DFT results

1. Ta at the Σ7 (321)[-111] symmetric tilt grain boundary in fcc Cu, substituting for Cu, 4.18 solute atoms per nm²: r²SCAN + Landauer transport (remark: this method missed its lab check on pure metals' clean boundaries; may not be converged) change in specific resistance relative to the clean grain boundary 0.536 fΩ m², Sharvin-corrected specific resistance 0.693 fΩ m², average probability of electron reflection 44.2 %, Landauer conductance per unit area 0.6382 ×10¹⁵ S/m²